Calculated properties

one NO molecule on suspended graphene containing a single-ring six-atom hole, in a dissociated chemisorbed configuration by r2SCAN+rVV10 (remark: one such state, which may not be the lowest) -> maximum displacement d<sub>max</sub> of any atom in the sheet 0.36 Å